compound & symmetry & system & method & remark & result & observed \\
\hline
Mo(110) bearing 0.9 terrace Br per nm² & - & etch step *Mo + *Br → MoBr(g) (the Mo is an adatom, and takes Br from the terrace), 1.12 nm^2 surface supercell & r²SCAN+rVV10 & - & Mo-Br distance at the transition state (a bond that the reaction forms) 2.80 Å; Mo-Br distance at the transition state (a bond that the reaction breaks, shortest of 3) 2.75 Å; Mo-Br distance at the transition state (a bond that the reaction breaks, longest of 3) 5.22 Å; lower bound on the transition state's imaginary frequency 57 cm-1 & - \\
NbO (niobium monoxide) & #221 & - & r²SCAN+rVV10//rev-vdW-DF2 & not checked against measurements; has imaginary modes & energy of formation -2.27 eV per atom & formation enthalpy -418.2 kJ/mol (298 K) \\
rutile TiO2 with 1 Si for Ti in 8 formula units & - & (001) film at +2% biaxial strain, space group C2, the ideal rutile cell's axes a ≤ b & LDA & not checked against measurements; functionals disagree on how polar it is; the cell is polar, so this may be a frozen ferroelectric's response; undoped rutile TiO2 comes out much too soft; includes local shifts around the defects & ionic polarization from formal charges 2.0 μC/cm² & - \\
BAs (boron arsenide) & #216 & (111) lamella of four hexagonal-stacked layers, for the two interfaces together & PBEsol on r²SCAN geometries & not checked against measurements & fault energy 85.6 mJ/m² & - \\
H2O* on β-Ga2O3(010) fluorinated with 2.9 on-top and 8.7 bridging F per nm² & - & associative (non-dissociative) adsorption at 0.73 nm⁻² & RPA+rSE@PBEsol//r²SCAN+rVV10 & not checked against measurements; the surface is metastable, as it has a lower form & adsorption energy (negative if bound) -1.59 eV & - \\
wurtzite ZnO with 25% Li and 25% Al on the cation sublattice & - & relaxed lattice parameters and positions (zero stress), one Zn24Li12Al12O48 SQS, no configurational averaging & HSE06 & not checked against measurements & electromechanical coupling kt² 9.5 % & - \\
the reactant complex of the gas-phase protolysis Rh(C2H4)2Cp + HCl → Rh(C2H4)2Cl + CpH & - & singlet & ωB97X-D3(BJ) & - & H-C distance (bond that the reaction forms) 2.78 Å; H-C Mayer bond order (bond that the reaction forms) 0.00 & - \\
La-for-Hf substitution at the (010)-plane 180° ferroelectric domain wall in o-phase (Pca2_1) Hf0.5Zr0.5O2 & - & with the tetragonal pattern reversed and the polar layers in register, which is locally Pbca, cations ordered in planes that alternate along c, at +1% biaxial strain across the polar axis, charge -1, defect at (0, 0, 0) of the non-polar parent's cell, one defect per 53 Å² of wall & r²SCAN+rVV10 & not checked against measurements; uncorrected for its images' field, which can attract the wall & binding energy to the wall (positive if they attract) 0.089 eV; size of its energy difference between the two domains 0.000 eV & - \\
a-InGaZnO (In:Ga:Zn = 1:1:4) & - & Zn atom (bonded to 4 O at 1.95 to 2.04 Å), undefected host, quenched structure no. 3 & LAK on r²SCAN geometries & such values missed their lab check; a learned potential made the glass & quadrupole coupling C_Q of ⁶⁷Zn -17.3 MHz & - \\
InGaZnO4 (IGZO) & #10 & complex formed by a silicon atom occupying a gallium lattice site and interstitial fluorine (Si(Ga)–F(i)), Ga and Zn ordered in rows, charge +1, spin 1/2, about C1 symmetry, nucleus: Zn with 5 O at 1.95 to 2.17 Å, 2.0 Å from the atom with the most spin & DD-PBE0 on HSE06 geometries & a lower, rearranged state exists & quadrupole coupling eQVzz/h of ⁶⁷Zn -23.0 MHz; net spin on the atom (in its Voronoi cell) -0.004 electrons & - \\
PSG with a cation fraction P/(P + Si) of 1/9 (model Si32P4O74) & - & one Cl2 molecule, static structure, most stable location in one simulation box, center-to-nearest-atom distance in undisturbed glass: 3.07 Å, shortest contact: Cl···O 3.00 Å & r²SCAN+rVV10 & the glass is a bond-switching model & Bader charge of the molecule 0.00 e; bond length in the molecule 1.981 Å; largest displacement of an atom of the glass 0.08 Å; strain energy of the glass 0.03 eV & - \\
non-crystalline In-Zn oxide of metal composition In:Zn = 1:3 & - & O atom (bonded to 2 In and 2 Zn at 1.96 to 2.15 Å), undefected host, quenched structure no. 3 & LAK on r²SCAN geometries & such values missed their lab check; a learned potential made the glass & quadrupole coupling C_Q of ¹⁷O 1.96 MHz & - \\